{"compound": "NiPdO2", "space_group": "R-3m", "system": "+1% biaxial strain in the (0001) plane", "method": "LDA", "atomic volume [Å3/atom]": 10.3}
{"compound": "Hf3S2Se2Te2", "space_group": "P3m1", "method": "optB88-vdW", "DOS near EF (about ±0.2 eV) [states/eV per atom]": 0.193}
{"compound": "Mn3Mo", "space_group": "Immm", "method": "LDA", "remark": "doubtful: it includes the strain energy of another functional's geometry", "E_f [eV atom⁻¹]": 0.56}
{"compound": "AlInLi2SeS3", "space_group": "P1", "system": "-1.6% biaxial strain in the (001) plane", "method": "PBEsol", "energy difference ΔE with respect to the unstrained lattice [meV per atom]": 1.377, "average in-plane stress (tensile positive) [GPa]": -0.650}
{"compound": "W5Ta", "space_group": "Cmmm", "system": "at 1.5 GPa", "method": "CHGNet 0.3.0 (machine-learned potential)", "remark": "without LO-TO splitting", "maximum zone-center phonon frequency (no LO-TO splitting) [cm-1]": 127}
{"compound": "Pd2Rb3KH4", "space_group": "Amm2", "method": "PBEsol", "longitudinal acoustic velocity (polycrystalline average) [km/s]": 2.718, "isotropic aggregate VS [km/s]": 1.504, "Debye temperature (elastic) [K]": 177.5}
{"compound": "TiZrHfTeS5", "space_group": "P1", "method": "HSE06+D3(BJ)", "atomic volume [Å3/atom]": 21.7}
{"compound": "Nb3HfSi2C6", "space_group": "P3m1", "method": "PBEsol", "DOS near EF (about ±0.4 eV) [states/eV per atom]": 0.400, "G_VRH [GPa]": 66.02, "isotropic Young's modulus in the Voigt–Reuss–Hill (VRH) scheme [GPa]": 177.8, "elastic constant C11 [GPa]": 319.6, "elastic constant C12 [GPa]": 120.3, "elastic constant C13 [GPa]": 132.3}
{"compound": "Bi4Sc7Zr", "space_group": "I-42m", "method": "r2SCAN", "lowest optical phonon frequency at Γ (imaginary shown as negative) [cm-1]": 62.67}
{"compound": "PtHfGe2", "space_group": "P4/nmm", "method": "PET-OMat-S (machine-learned potential)", "remark": "without LO-TO splitting", "maximum zone-center phonon frequency (no LO-TO splitting) [cm-1]": 196}
{"compound": "V3P", "space_group": "Pm-3n", "method": "HISS", "B0 [GPa]": 254}
{"compound": "GaInB2N4", "space_group": "I-42m", "system": "at 3 GPa", "method": "HLE17", "calculated minimum direct band gap [eV]": 2.354}
{"compound": "TaAlPb2O6", "space_group": "Fm-3m", "method": "HSE06", "calculated minimum direct band gap [eV]": 3.784}
{"compound": "SrPdCd4", "space_group": "P-6m2", "method": "HISS+SOC", "atomic volume [Å3/atom]": 23.8}
{"compound": "AlIn4P4Sb", "space_group": "Imm2", "system": "+0.75% uniaxial strain along [010]", "method": "LDA", "calculated minimum direct band gap [eV]": 0.303}
{"compound": "chalcopyrite BeSiAs2", "method": "r2SCAN", "remark": "without LO-TO splitting", "maximum zone-center phonon frequency (no LO-TO splitting) [cm-1]": 554}
{"compound": "Al2Zn2Ca", "space_group": "P4/nmm", "method": "PBEsol", "B0 [GPa]": 65}
{"compound": "TeAsCl", "space_group": "P63mc", "system": "-1.2% uniaxial strain along [1-100]", "method": "HSE06+D3", "remark": "without LO-TO splitting", "maximum zone-center phonon frequency (no LO-TO splitting) [cm-1]": 271}
{"compound": "GaCuSe2", "space_group": "P3m1", "method": "LDA (VWN)", "remark": "doubtful", "Fermi-surface average of vF [10⁵ m/s]": 2.519}
{"compound": "Pb3Cd2S2Se3", "space_group": "R3m", "method": "PET-OMat-S (machine-learned potential)", "B0 [GPa]": 55}
{"compound": "Mg2SeTe", "space_group": "R3m", "system": "-3.6% biaxial strain in the (0001) plane", "method": "HSE06", "calculated minimum direct band gap [eV]": 2.422, "energy difference ΔE with respect to the unstrained lattice [meV per atom]": 19.76, "average in-plane stress (tensile positive) [GPa]": -3.022}
{"compound": "WMoTa2N4", "space_group": "Amm2", "method": "SCAN", "remark": "doubtful: it includes the strain energy of another functional's geometry", "formation energy referenced to the P-6m2 phases of Mo3WN4 and Ta3WN4 [meV per atom]": -1.657}
{"compound": "VZnAgS2O2", "space_group": "C2", "method": "PET-OMAD-S (machine-learned potential)", "B0 [GPa]": 29}
{"compound": "ZnIr2V", "space_group": "P4/mmm", "method": "PET-MAD-S 1.6 (machine-learned potential)", "elastic constant C44 [GPa]": 122.0, "isotropic Poisson ratio (VRH)": 0.330, "longitudinal acoustic velocity (polycrystalline average) [km/s]": 4.751, "isotropic aggregate VS [km/s]": 2.394, "Debye temperature (elastic) [K]": 334.0}
{"compound": "wurtzite AlP", "system": "-1% biaxial strain in the (0001) plane", "method": "PET-OMat-S (machine-learned potential)", "energy difference ΔE with respect to the unstrained lattice [meV per atom]": 2.551, "average in-plane stress (tensile positive) [GPa]": -1.973}
{"compound": "Mo6NbTi", "space_group": "Amm2", "method": "HSE06", "DOS near EF (about ±0.2 eV) [states/eV per atom]": 0.435}
{"compound": "PtLaP", "space_group": "P-6m2", "method": "r2SCAN-L", "atomic volume [Å3/atom]": 21.3}
{"compound": "Au2Ni4MnMgN2", "space_group": "I4/mmm", "system": "-1% biaxial strain in the (100) plane", "method": "HSE03", "remark": "not the ground state; doubtful", "energy difference ΔE with respect to the unstrained lattice [meV per atom]": 2.156, "average in-plane stress (tensile positive) [GPa]": -2.892}
{"compound": "LaPbSbO6", "space_group": "P312", "system": "+2% biaxial strain in the (11-20) plane", "method": "r2SCAN", "lowest optical phonon frequency at Γ (imaginary shown as negative) [cm-1]": 95.19, "one-third of the trace of the high-frequency dielectric tensor": 4.093, "direction-averaged n(0)": 2.023}
{"compound": "ZrGeSb", "space_group": "P4/nmm", "system": "-1% uniaxial strain along [001]", "method": "SevenNet-l3i5 (machine-learned potential)", "lowest optical phonon frequency at Γ (imaginary shown as negative) [cm-1]": 42.32}
{"compound": "W2InSi3", "space_group": "P4mm", "method": "PET-OMat-S (machine-learned potential)", "remark": "without LO-TO splitting", "maximum zone-center phonon frequency (no LO-TO splitting) [cm-1]": 434}
{"compound": "Hg2SeTe", "space_group": "R3m", "method": "HSE06", "calculated E_gap [eV]": 0.00}